DFT results

indium gallium zinc oxide (InGaZnO<sub>4</sub>) (P2/m, No. 10), Va<sub>In</sub>-Va<sub>O</sub> complex, cation-ordered, In site with 6 O neighbours (mean 2.19 Å) and O site with 3 In + 1 Zn neighbours (mean 2.12 Å), moment 1 μB in charge state 0 and 0 μB in charge state -1 by HISS → mass-weighted atomic displacement between the relaxed 0 and -1 charge states 3.13 amu^½ Å, maximum ionic displacement between the 0 and -1 charge states 0.20 Å
AlMe2Cl adsorbed on β-Si3N4(0001) with 6.0 Si-H and 6.0 NH per nm², molecular adsorption, coverage 0.67 nm⁻² by r²SCAN+rVV10 → adsorption-induced deformation energy of the surface 0.33 eV, adsorbate distortion energy 0.51 eV, interaction energy of the strained adsorbate and surface in the distortion/interaction analysis -1.98 eV, nonlocal correlation contribution to the adsorption energy (dispersion) -0.34 eV